Calculated properties

| Compound | System | Method | Remark | Result |
|---|---|---|---|---|
| OH-terminated amorphous InGaZnO4 (6.9 OH nm⁻²) | Ga atom (bonded to 3 C, and to O of the surface) of intact adsorbed GaMe3, surface coverage 0.86 nm⁻² | HSE06 ΔSCF on r2SCAN+rVV10 geometries | not checked against measurements; one small patch, and a learned potential made the glass; the surface is metastable, as it has a lower form; at best metastable, as a reacted form is lower | Ga 2p3/2 binding energy minus that of Ga bonded to 3 C in gaseous trimethylgallium -2.06 eV |
| Cl at the Σ11 (113)[1-10] symmetric tilt grain boundary in bcc Mo | interstitial, 3.04 solute atoms per nm² | LAK + Landauer transport | the same calculation in r2SCAN missed its lab check on pure metals' clean boundaries; the solute changed the boundary's structure; may not be converged | ΔγGB (specific resistance change from the clean GB) 0.435 fΩ m²; area-specific resistance 1.35 fΩ m²; mean electron reflection probability 61.3 %; Landauer G/A 0.4554 ×10¹⁵ S/m² |
| the reaction CHCOH* → CCOH* + H* on Ru(10-15) | - | rev-vdW-DF2 | not checked against measurements | reaction energy E_rxn, non-interacting separate adsorbates -0.48 eV |
| GeF4 on the bare copper (111) surface | coverage 1.14 per nm², reacted: split into GeF3 (on Cu) and F (on Cu), 1 Ge-F bond opened | vdW-DF2 | the same calculation in r2SCAN+rVV10 missed its lab check; other products may be lower | reactive adsorption energy E_ads vs. gas-phase adsorbate (more negative = stronger binding) -1.81 eV |